Computed values

We ran RPBE + dilute-defect thermodynamics on Al3Nb (I4/mmm) (0.2 at.% excess Al, D022 structure) (remark: the same calculation in r2SCAN missed its lab check on diffusion in compounds) and found that its effective activation energy for Al-vacancy-mediated diffusion in the basal plane at 300 °C (formation + migration) is 3.19 eV, its Ea = E_f + Em for diffusion in the ab plane mediated by Al antisite-vacancy pairs at 300 °C, effective value is 4.69 eV, its Ea = E_f + Em for diffusion in the ab plane mediated by Nb antisite-vacancy pairs at 300 °C, effective value is 7.05 eV and its effective activation energy of diffusion perpendicular to the c axis at 300 °C, Al interstitial mechanism, formation and migration included is 4.13 eV.
We ran r²SCAN on the N_O defect in a-In-Ga-Zn-O with a cation ratio of In:Ga:Zn = 1:4:1 (at an O site with original Ga–O bond lengths of 1.80, 1.81 and 2.03 Å) (remark: a learned potential made the glass; not checked against measurements, and a related check on crystals missed; a single hole may be bound too weakly; one site in one model; includes a lasting rearrangement of the glass) and found that its E_CBM - E(0/+) is 0.65 eV and its E(0/+) - E_VBM is 1.03 eV.
We ran GGA-PBEsol on the Al vacancy on Al-terminated D023 Al3Zr(101) (ideal cut, lowest-energy termination) (remark: the same calculation in r2SCAN missed its lab check on pure metals' adatoms) and found that its hopping barrier along [010] is 0.62 eV and its Ea of diffusion ∥ [010], formation energy included, stoichiometric crystal at 300 °C is 1.05 eV.
We ran rev-vdW-DF2 on atomic Al adsorbed on Al-terminated RuAl(100) (remark: this method missed its lab check) and found that its formation energy, Al(s) reference is 0.77 eV.
When the Se_O defect in bixbyite In2O3 (uncharged) is calculated with PBEsol (partly with r2SCAN force constants) + T-matrix (remark: not checked against measurements), the frequency of resonant phonon scattering is 1.9 THz.
We ran rev-vdW-DF2 on the band of the Hf-Cl stretch of Cl bonded to Hf (one mode per cell) at the reacting site after the step O-H* + O-HfCl3* → (O)2HfCl2* + HCl (earlier: HfCl4 binds at O-H and loses Cl as HCl) on hydroxylated m-HfO2(-111) with 2.3 terminal and 2.3 bridging OH groups per nm² (simulation cell of 1.3 nm²) (remark: such values missed their lab check in r2SCAN+rVV10; the product may have lower forms) and found that its vibrational frequency in the harmonic approximation is 365 cm-1.
We ran GGA-PBEsol on Sc-doped wurtzite AlN with Sc on 20.8% of cation sites (relaxed lattice parameters and positions (zero stress), one Al38Sc10N48 SQS, no configurational averaging) (remark: the same calculation in HSE06 missed its lab check) and found that its computed bandgap energy (counting any defect levels) is 3.63 eV.
When the fourth transition state in the aqueous cleavage of the Si-N bond of Si(NH2)F2-N(SiH3)2 (a cluster model of silicon nitride) by water (3 further explicit waters, in pure water, associative path; at this point: 3 H transfers) is calculated with ωB97M-V/SMD//B3LYP-D4, the Wiberg bond index of the Si–N bond to the leaving group is 0.53, the central Si atomic charge (IAO) is 1.85 e and the IAO charge on the leaving N is -1.27 e.
When cyclo[C(CH2)CHCHCHCH] adsorbed on Ir(111) is calculated with optB88-vdW//rev-vdW-DF2 (remark: the same calculation in rev-vdW-DF2 missed its lab check), the E_ads (negative if bound) is -3.51 eV and the formation energy with CH4(g) and H2(g) as reference states is 4.26 eV.
We ran transition-state theory on optB88-vdW//r2SCAN+rVV10 on the reaction Hf(NMe2)4 → Hf(NMe2)3* + NMe2* (Hf(NMe2)4 = tetrakis(dimethylamido)hafnium) at a full inhibitor layer of aniline (bound by aniline → C6H6N* + H*; 4.5 per nm²), less one molecule per cell, on bare C54-phase TiSi2(001) (1.57 nm² periodic slab, gas held at 10 Pa) (remark: not checked against measurements; other bonds change too; the product can fall back, so it assumes a further step that takes 1 s; the slab has a lower form; with estimated vibrations) and found that its log10 of the net rate per site in s⁻¹ at 150 °C, for this reaction in the absence of competing ones is -16.5, its log10 of the net rate per site in s⁻¹ at 250 °C, for this reaction in the absence of competing ones is -16.9 and its log10 of the net rate per site in s⁻¹ at 350 °C, for this reaction in the absence of competing ones is -17.2.
When the second transition state in the aqueous cleavage of the Si-Ge bond of SiH(OH)2-GeH3 (a cluster model of SiGe) by OH⁻ (3 further explicit waters, etchant at 1 mol/L, associative path; at this point: Si-Ge breaks) is calculated with B3LYP-D4/C-PCM, the d(Si–Ge) for the bond to the leaving group is 2.953 Å and the imaginary frequency magnitude is 114 cm-1.
When a pair of neutral N and Sc atoms in vacuum (pair energy minus the sum of the isolated-atom energies, lowest state found) is calculated with scalar-relativistic PBE0 (remark: not checked against measurements), the energy relative to the separated atoms at R = 0.35 Å is 942.1 eV, the energy relative to the separated atoms at R = 0.4 Å is 683.2 eV, the energy relative to the separated atoms at R = 0.45 Å is 510.7 eV, the energy relative to the separated atoms at R = 0.6 Å is 215.3 eV, the energy relative to the separated atoms at R = 0.7 Å is 118.4 eV and the energy relative to the separated atoms at R = 0.8 Å is 64.51 eV.
We ran r2SCAN+rVV10 on polar orthorhombic (Pca21) Hf0.5Zr0.5O2 with Al on 12.5% of the cation sites, Si on 6.25% of the cation sites and compensating vacancies on 3.12% of the O sites (stress-free, one quasi-random Hf13Zr13Al4Si2O62 cell, single domain, axis 1 the long one and 3 along the polarization as counted from fluorite) (remark: not checked against measurements; the polar phase is strongly distorted; functionals disagree widely) and found that its d33,f (clamped film, along c) is -6.08 pm/V.
We ran scalar-relativistic ωB97M-V on a pair of neutral Ni and Hg atoms in vacuum (pair energy minus the sum of the isolated-atom energies, lowest state found) (remark: not checked against measurements) and found that its energy relative to the separated atoms at R = 0.35 Å is 7896.6 eV, its energy relative to the separated atoms at R = 0.4 Å is 5378.0 eV, its energy relative to the separated atoms at R = 0.45 Å is 3792.8 eV, its energy relative to the separated atoms at R = 0.5 Å is 2734.6 eV, its energy relative to the separated atoms at R = 0.6 Å is 1448.7 eV and its energy relative to the separated atoms at R = 0.7 Å is 797.6 eV.
When the F_O defect in a-In-Ga-Zn-O with a cation ratio of In:Ga:Zn = 5:1:6 (O site with original O–In bond lengths of 1.99, 2.19, 2.20 and 2.24 Å, EF at the CBM, referenced to ½F2 and ½O2) is calculated with DD-PBE0 (remark: a learned potential made the glass; not checked against measurements; one site in one model), the energy of formation for charge state +1 is -0.44 eV and the energy of formation for charge state -1 is -0.03 eV.
When the gas-phase reaction SiCl3OCH(CH2N(CH3)2)(CH3) → CH3CHCHN(CH3)CH3 + SiCl3OH is calculated with ωB97M-V//PBE0-D3(BJ) (remark: not checked against measurements), the enthalpy of reaction at 298 K is 53.8 kJ mol⁻¹.
When the reaction GeH4(g) → GeH3* + H* (dissociative adsorption) at the two atoms of one dimer (bare Si and bare Si) on clean Si(001)-2×1 with one As atom at the nearest top-layer site of the same type, not bonded to the site (surface supercell of 2.36 nm²) is calculated with HSE06-D3(BJ)//r2SCAN+rVV10 (remark: r2SCAN+rVV10 missed its lab check on barriers), the activation energy with respect to the adsorbed reactant is 0.32 eV, the ETS relative to separated reactants is -0.18 eV and the reverse barrier is 2.35 eV.
We ran ωB97M(2)//PBE0-D3(BJ) on the gas-phase reaction W(CO)4 → W(CO)3 + CO (remark: this method missed its lab check) and found that its bond dissociation enthalpy at 298 K is 184.6 kJ mol⁻¹.
When the gas-phase reaction XeF2 → XeF + F is calculated with ωB97M-V//PBE0-D3(BJ) (remark: not checked against measurements), the bond dissociation enthalpy at 298 K is 233.0 kJ mol⁻¹, the ΔG (298 K, 1 bar) is 188 kJ mol⁻¹, the ΔG (500 K, 1 bar) is 157 kJ mol⁻¹ and the ΔG (700 K, 1 bar) is 127 kJ mol⁻¹.
When the N_O defect in a-In-Ga-Zn-O with a cation ratio of In:Ga:Zn = 5:1:3 (EF at the CBM, chemical potentials referenced to ½N2 and ½O2) is calculated with r²SCAN (remark: a learned potential made the glass; not checked against measurements, and a related check on crystals missed; a single hole may be bound too weakly), the standard deviation of the formation energy over sites, charge state 0 is 0.23 eV.
When SiI2N(CH3)2(ads) → N(CH3)2(ads) + SiI2(ads) on hexagonal MoSi2(10-11) (Si termination) is calculated with harmonic transition-state theory on optB88-vdW//rev-vdW-DF2 (remark: the same calculation in rev-vdW-DF2 missed its lab check on barriers; the barrier may be too low, as DFT didn't follow the whole path), the log10 of the forward rate constant in s⁻¹ at 200 °C is 9.9, the log10 of the forward rate constant in s⁻¹ at 300 °C is 10.4 and the log10 of the forward rate constant in s⁻¹ at 400 °C is 10.9.
We ran PBEsol ΔSCF on HSE06 geometries on an O atom (bonded to 1 Zr at 1.89 Å and 1 Hf at 1.94 Å with an angle of 124°; 5.1 Å from the defect's centre; 0.1 Å into the orthorhombic Hf0.5Zr0.5O2 from the interface) at an O vacancy (charge 0; 0.7 Å into the amorphous SiO2 from the interface) in a stack of orthorhombic Hf0.5Zr0.5O2(100)/amorphous SiO2 stack (remark: atoms' shifts narrowly missed their lab check; one small model of the interface; the alloy is an ordered stand-in; atoms move off their sites) and found that its O 1s core-level shift due to final-state effects, taking as reference the mean line inside the defect-free orthorhombic Hf0.5Zr0.5O2 film is 0.06 eV.
We ran r2SCAN+rVV10 on a surface Zr atom (bonded to 5 O, and to Cl of the adsorbate; 0.8 Å below the adsorbate-free surface's top heavy atom) beside reacted AlCl3 (split into AlCl2 (on O and Zr) and Cl (on Zr)) on clean monoclinic ZrO2(-111) surface (areal coverage of 0.75 per square nanometer) (remark: other products may be lower) and found that its shortest Zr-O bond distance is 1.93 Å, its d_max(Zr–O) is 2.32 Å and its r(Zr_surf–Cl_ads) is 2.89 Å.
We ran r²SCAN on an O atom (bonded to 2 In, 1 Ga and 1 Zn; 3.43 Å from the defect) at an O vacancy holding one H (charge -1; as H on metal; the missing O was bonded to 3 In; nearest metals In at 1.6 Å, In at 1.9 Å, In at 2.1 Å, Zn at 3.0 Å and Zn at 3.3 Å) in a-InGaZnO4 at a low density of 4.75 g/cm³ (remark: such values missed their lab check; a learned potential made the glass; it may ionize in a larger cell; metals trap two of the electrons, and in HSE06 such forms are almost never as stable as charge +1) and found that its ¹⁷O C_Q is -2.49 MHz and its quadrupole asymmetry parameter η is 0.38.